Calculations on BaPd3Au2 (space group P6/mmm) with DFT-r2SCAN yield a R(450 nm) of 55 %, a R(550 nm) of 50 %, a R(633 nm) of 53 % and a R(650 nm) of 53 %.